Calculated properties

Q: What does ωB97X-D3(BJ) give for the precursor complex in the gas-phase ligand metathesis of NbI5 with SiH(CH3)3 giving NbHI4 and SiI(CH3)3 (S = 0)?
A: The Nb–I distance (bond broken in the reaction) is 2.66 Å, the bond order (Mayer) of the Nb–I bond broken on going from reactants to products is 1.22, the Si–H distance (bond broken in the reaction) is 1.52 Å, the bond order (Mayer) of the Si–H bond broken on going from reactants to products is 0.59, the niobium–hydrogen distance for the bond that the reaction forms is 1.98 Å and the Mayer bond order of the Nb–H bond formed in the reaction is 0.22.

Task: estimate the rev-vdW-DF2 result for the reaction CH3CH(CH3)NCHCHNC(CH3)CH3* → CH3CH(CH3)NCHCHNC(CH2)CH3* + H* on Ni/Si-terminated NiSi(010) (axes b < a < c) (remark: this method missed its lab check).
Answer: forward activation barrier from the adsorbed reactant 0.89 eV

Q: What does r²SCAN-D4//ωB97X-D3(BJ) give for gaseous SbH2(NiPr2) (name: (diisopropylamido)dihydridoantimony) (remark: not checked against measurements)?
A: The vertical ionization energy is 7.46 eV.

Q: What does LAK on r²SCAN geometries give for a Zn atom (bonded to 4 O; 3.92 Å from the defect) at an O vacancy (charge +2; the missing O was bonded to 1 In and 3 Zn; nearest metals Zn at 2.2 Å, In at 2.3 Å, Zn at 2.3 Å, Zn at 2.5 Å and Zn at 3.3 Å) in non-crystalline In-Zn oxide of metal composition In:Zn = 1:5 (remark: such values missed their lab check; a learned potential made the glass)?
A: The C_Q(⁶⁷Zn) is -10.7 MHz.

Q: What does r2SCAN meta-GGA give for an O atom (bonded to 3 In and 1 Zn; 3.78 Å from the defect) at an O vacancy with one H 2.2 Å away (charge -1; as H on metal; the missing O was bonded to 1 In and 3 Zn; the metals nearest to the vacant site are Zn at 1.5 Å, In at 1.9 Å, Zn at 2.4 Å, Zn at 2.5 Å and Zn at 3.7 Å) in amorphous 2:1:2 indium-gallium-zinc oxide (remark: not checked against measurements; a learned potential made the glass; metals trap two of the electrons, and in HSE06 such forms are almost never as stable as charge +1; without the cell's charged background, about 0.2 eV higher per unit of positive charge; with the core hole its sign may differ)?
A: The initial-state contribution to the O 1s binding energy shift from the average over O atoms in the defect-free film is -0.08 eV and the initial-state O 1s core-level binding energy shift relative to the same atom in the defect-free structure is -0.22 eV.

Task: estimate the rev-vdW-DF2 result for an ordered monolayer of the phosphonic acid C11H25O3P (R-PO(OH)2 → RPO3H* + ½ H2, R = undecyl) on pristine Pt(111) (grafting density 3.75 molecules/nm², 1 per simulation cell) (remark: not checked against measurements).
Answer: reaction energy per molecule relative to the uncoated surface and gas-phase molecules (negative = favorable) -1.69 eV, grafting energy per unit area from the vapour onto the ungrafted surface (negative = favourable) -6.3 eV/nm² and bare-surface work function Φ_0 5.99 eV

Task: estimate the r²SCAN-D4/SMD//B3LYP-D4 with no outer waters result for the aqueous conversion of [Ta(C6H4O2)2(OH)2]⁻ (distorted octahedral, singlet, ligand bound by 4 phenolic O) to [Ta(C6H4O2)2(OH)2(H2O)]⁻ (pentagonal bipyramidal, singlet, ligand bound by 4 phenolic O) (balanced by liquid water; ligand, in any protonation state: catecholate) (remark: not checked against measurements).
Answer: standard Gibbs energy change at 25 °C 27.7 kJ mol⁻¹

Task: estimate the r²SCAN-D4/SMD//B3LYP-D4 result for the aqueous-phase hydrolysis of the Si-O linkage by water in the Si(OH)F2-OSiH3 cluster representing SiO2 (6 additional explicit water molecules, pure water, associative mechanism) (remark: this method missed its lab check).
Answer: maximum Gibbs energy rise from the reactants or any minimum to a later transition state at 25 °C 27.2 kJ mol⁻¹ and common logarithm of the transition-state theory (TST) rate per bond per second in pure water at 25 °C 8.0

Q: What does binary-encounter-Bethe (BEB) theory on G0W0 levels//ωB97X-D3(BJ) give for gaseous MoCl2(PMe3)2 (name: dichlorobis(trimethylphosphine)molybdenum) (remark: not checked against measurements; a ground state's spin is unsure)?
A: The total electron-impact ionization cross section at 50 eV is 41.8 Å², the total electron-impact ionization cross section at 70 eV is 42.8 Å², the total electron-impact ionization cross section at 100 eV is 40.6 Å², the total electron-impact ionization cross section at 200 eV is 31.0 Å², the total electron-impact ionization cross section at 500 eV is 17.7 Å² and the total electron-impact ionization cross section at 1000 eV is 10.6 Å².

Task: estimate the r²SCAN-D4//ωB97X-D3(BJ) result for the gas-phase protolysis Mo((CH3)3CN)2Cl2 + HCOOH → Mo((CH3)3CN)2(HCOO)Cl + HCl (remark: the same calculation in ωB97M-V missed its lab check on activation energies; the saddle lies below the separated products; a lower saddle may exist).
Answer: enthalpic barrier at 298 K from infinitely separated reactants along the singlet reaction path 13.7 kJ mol⁻¹

Q: What does r2SCAN meta-GGA give for a H–vacancy defect pair (H_i–V_Cd) in zincblende cadmium(II) telluride in F-43m (charge +1, Cs symmetry, further mode above the host's phonon bands: the only one, largest on a Te with 1 Te, 2 Cd and 1 H as neighbours)?
A: The harmonic vibrational frequency is 164 cm-1.

Task: estimate the GGA-PBEsol result for disorder due to antisite defects in dicobalt silicide (Co2Si) in Pnma (LRO parameter η = 0.51 (η = 1 perfectly ordered, η = 0 random), spins initialized parallel) (remark: any ferromagnetism of this host is weak, and may not be real; a cell changed shape, which a film might not allow).
Answer: site-averaged absolute magnetic moment 0.38 μ_B and largest local magnetic moment magnitude 1.59 μ_B

Q: What does r²SCAN+rVV10//rev-vdW-DF2 give for the surface reaction SiH2Br2(ads) → SiHBr2(ads) + H(ads) on ScSi(010) with mixed Sc/Si termination (c < a < b) (remark: the same calculation in rev-vdW-DF2 missed its lab check; an adsorbate has partly split; it probably has a faster way to split; further bonds break past the saddle)?
A: The forward activation barrier from the adsorbed reactant is 0.67 eV.

Task: estimate the r2SCAN meta-GGA result for Mn at the Al position in ordered Ga0.75Al0.25P in P-43m (ordered alloy).
Answer: no. of unpaired electrons for defect charge +1 3, no. of unpaired electrons for defect charge 0 4, no. of unpaired electrons for defect charge -1 5, Mn site-projected magnetic moment inside the PAW augmentation sphere, defect charge +1 3.39 μ_B, Mn site-projected magnetic moment inside the PAW augmentation sphere, defect charge 0 3.77 μ_B and Mn site-projected magnetic moment inside the PAW augmentation sphere, defect charge -1 4.15 μ_B

Task: estimate the transition-state theory on r²SCAN+rVV10 result for the reaction WCl5 → WCl4* + Cl* (dissociative adsorption) on bare Ag(111) surface (surface cell area 1.15 nm²) (remark: this method missed its lab check on barriers).
Answer: log10[k(100 °C)/s⁻¹], starting from the adsorbed state 7.4, log10[k(200 °C)/s⁻¹], starting from the adsorbed state 8.5, log10[k(300 °C)/s⁻¹], starting from the adsorbed state 9.2 and log10[k(400 °C)/s⁻¹], starting from the adsorbed state 9.7

Task: estimate the r²SCAN on r²SCAN+rVV10 geometries result for a C atom (in C10H24N3W; bonded to 3 H and C; one of 6 alike) of the adsorbed product of the step O-H* + W(NtBu)2(NMe2)2 → O-W(NtBu)2(NMe2)* + HNMe2 on hydroxylated (0001) surface of α-Al2O3 with a bridging OH density of 15.3 nm⁻² (at a coverage of 0.73/nm²) (remark: the product may have lower forms).
Answer: C Bader charge (ground state) 0.03 e, Bader charge on core-ionised C, counting the hole's positive charge -1.11 e, increase in the adsorbate's Bader electron population with the core hole (an overestimate of the charge transfer) 0.10 and full span of initial-state C 1s XPS shifts within the set of like atoms (highest − lowest) 0.42 eV

Task: estimate the rev-vdW-DF2 result for the band of the Ga-O stretch of OH bonded to Ga (one mode per cell) at the reacting site before the step O-SiH2(NEt2)* + H2O → O-SiH2(OH)* + HNEt2 (earlier: SiH2(NEt2)2 binds at O-H and loses NEt2 as HNEt2) on amorphous InGaZnO4 surface with 6.9 OH groups per nm² (1.2 nm² supercell) (remark: not checked against measurements; one small patch, and a learned potential made the glass).
Answer: IR intensity per cell with the field normal to the surface 17 km/mol

Task: estimate the PBE0-D3(BJ)/SMD//B3LYP-D4 result for the Si-O bond cleavage of cluster Si(CH2CH2CF3)(OH)2-OSiH3 (modelling a low-k film or a silane monolayer) by aqueous H3PO4 (associative pathway, 3 additional explicit waters, etchant concentration 1 mol/L) (remark: this method missed its lab check; in ωB97M-V/SMD it lies below a neighboring minimum, so is no barrier from that side).
Answer: ΔG_TS2 relative to the free reactants (Si-O breaking, T = 25 °C) 69.3 kJ mol⁻¹

Task: estimate the r2SCAN meta-GGA result for an In atom (bonded to 6 O; 3.30 Å from the defect) at an O vacancy (charge +2; the missing O was bonded to 3 In and 1 Ga; nearest metals In at 1.9 Å, In at 2.2 Å, Ga at 2.4 Å, In at 2.6 Å and In at 3.3 Å) in non-crystalline In-Ga oxide of metal composition In:Ga = 3:1 (remark: such values missed their lab check, which had only other elements; a learned potential made the glass).
Answer: ¹¹⁵In NQCC (C_Q) 298 MHz and quadrupolar asymmetry 0.87

Q: What does r²SCAN+rVV10 give for a surface Ta atom (bonded to 10 Ta, and to N and F of the adsorbate; 0.2 Å above the adsorbate-free surface's top heavy atom) beside reacted NF3 (split into N (on Ta) and 3 × F (on Ta)) on pristine Ta(110) (at a coverage of 0.81/nm²) (remark: other products may be lower)?
A: The shortest Ta–Ta bond length is 2.76 Å, the longest Ta-Ta bond distance is 3.96 Å, the length of the Ta-N bond to the adsorbed species is 1.98 Å and the length of the Ta-F bond to the adsorbed species is 2.12 Å.

Task: estimate the LDA on r²SCAN+rVV10 geometries result for a shorted capacitor of polar (Pca21) Hf0.5Zr0.5O2 (001) between Mo(110) electrodes (8 cation planes thick, ordered alloy, bcc Mo strained to fit the film, single domain, polarization counted from cubic fluorite, with In in place of all the outermost cations and 1/2 O removed for each outermost cation at its top interface, polarized away from the top interface) (remark: the same calculation in HSE06 missed its lab check; an interface reacted).
Answer: Schottky barrier for electrons Φ_Bn (P away from the contact) 2.89 eV, electron injection barrier at the electrode to which the polarization points 1.12 eV, hole SBH at the interface on the tail side of the polarization vector 0.98 eV and p-type SBH (polarization into the interface) 2.75 eV

Task: estimate the rev-vdW-DF2 result for subsurface interstitial F under the Al-terminated RuAl(100) surface (the most weakly bound atom of an adsorbed layer of 9.8 F atoms/nm² (7 per cell), with the others left on the surface, most stable site up to 2.15 Å deep).
Answer: F height above the topmost atoms of the clean surface 0.02 Å, F–Al nearest-neighbour distance 1.70 Å, distance between F and its nearest F neighbour in the adsorbed layer 2.45 Å and Bader charge of the fluorine atom -0.84 e

Task: estimate the HSE06 on r²SCAN geometries result for interstitial Ru in amorphous GeSe (-1 charge state, Fermi level at the middle of the gap, averaged over supercells using the most stable site in each) (remark: not checked against measurements; a learned potential made the glass; charge or spin leaves the guest in some cells; an electronic state is unsure).
Answer: formation energy with μ_Ru set to the energy of an isolated Ru atom -5.89 eV

Q: What does BEEF-vdW on rev-vdW-DF2 geometries give for an ordered monolayer of the thiol C4H10S (R-SH → RS* + ½ H2, R = butyl) on pristine (100) face of ZrN (grafting density 3.18 molecules/nm², 1 per simulation cell) (remark: not checked against measurements)?
A: The reaction energy per molecule relative to the uncoated surface and gas-phase molecules (negative = favorable) is -1.82 eV and the bare-surface work function Φ_0 is 2.71 eV.

Task: estimate the r²SCAN+rVV10//rev-vdW-DF2 result for the reaction Si3H8* → SiH3SiH2* + SiH3* on Ni-terminated δ-Ni2Si(100) (axes b < a < c) precovered with 2.9 CH2CHCH2 per nm² (1.05 nm² surface supercell) (remark: the same calculation in rev-vdW-DF2 missed its lab check on clean surfaces' barriers; the layer rearranges into a higher form than its reference, and a lower one may exist).
Answer: energy of the activated complex relative to the reactant in the gas phase -1.85 eV

Task: estimate the r2SCAN meta-GGA result for an O atom (bonded to 3 Ga and 1 Zn at 1.89 to 2.26 Å) in amorphous 1:4:1 indium-gallium-zinc oxide (undefected host, quenched structure no. 8) (remark: such values missed their lab check; a learned potential made the glass; the sign means little, as η is near 1).
Answer: ¹⁷O quadrupole coupling constant (C_Q) 2.73 MHz and quadrupolar asymmetry 0.90

Task: estimate the PBEsol at r²SCAN's lattice result for Be at the Zr position in monoclinic zirconium(IV) oxide (charge -2, C1 symmetry, local vibrational mode: the 2nd highest of 2) (remark: its lab check passed, but had no case like this; may lie within the host's longitudinal optical band).
Answer: harmonic vibrational frequency 847 cm-1

Task: estimate the r²SCAN on HSE06 geometries result for Ca on Hf's site next to W on Hf's site in monoclinic HfO2 in P21/c (charge -2, spin 1, about C1 symmetry, nucleus: Hf with 7 O at 2.06 to 2.25 Å, 3.41 Å from the atom with the most spin).
Answer: Voronoi spin population of the atom 0.006 electrons

Q: What does HSE06 hybrid DFT give for Si on C's site near the interface of nitrided SiO2 on the polar faces of 4H-SiC (0.7 Å into the 4H-SiC from interface 1, the Si face, (0001), of 4H-SiC against nitrided SiO2, at a site bonded to 4 Si) (remark: one site in one model; one charge is only metastable; includes a wider rearrangement of the stack; its rebonding leaves an atom further out short of a bond; not converged with the cell's size; this method missed its lab check; includes rebonding)?
A: The total mass-weighted displacement, +4/+2 is 24.4 amu^½ Å.

Task: estimate the RPBE//rev-vdW-DF2 result for the reaction tmeda* → CH3N(CH3)CH2CH2* + N(CH3)2* on Al-terminated Ni2Al3(10-11) (tmeda: tetramethylethylenediamine) (remark: not checked against measurements).
Answer: reaction energy for separately adsorbed reactants and products -2.12 eV

Task: estimate the DD-PBE0 on HSE06 geometries result for a Ni–Zn defect pair (Ni_i–Zn_Si) in diamond cubic elemental silicon in Fd-3m (charge -1, spin 1/2, about Cs symmetry, nucleus: Si with 4 Si at 2.33 to 2.45 Å and 1 Ni at 2.34 Å, 2.34 Å from the atom with the most spin, mean of 2 alike) (remark: the isotropic part lacks core polarization).
Answer: isotropic HFCC of ²⁹Si 15.4 MHz and anisotropic ²⁹Si hyperfine constant b (A∥ = a + 2b) 0.83 MHz

Task: estimate the optB88-vdW//rev-vdW-DF2 result for Si2Cl6* → 2 SiCl3* at the Si-terminated CoSi2(111) surface covered beforehand by 3.6 CO per square nanometre (1.12 nm² surface supercell) (remark: the same calculation in rev-vdW-DF2 missed its lab check on clean surfaces' barriers; only an estimate, as no saddle converged).
Answer: forward activation barrier from the adsorbed reactant 0.99 eV and energy of the activated complex relative to the reactant in the gas phase 0.16 eV